When the reaction Al(acac)Cl* → AlCl* + acac* on Al-terminated NiAl(100) (acac: acetylacetonate) is calculated with harmonic transition-state theory on RPBE//rev-vdW-DF2 (remark: the saddle has no imaginary mode on a rigid slab), the lg(k<sub>fwd</sub>/s⁻¹) at 200 °C is 5.2, the lg(k<sub>fwd</sub>/s⁻¹) at 300 °C is 6.7, the lg(k<sub>fwd</sub>/s⁻¹) at 400 °C is 7.8 and the log10(k<sub>rev</sub>/s⁻¹) at 300 °C, per site at unit coverages is 5.1.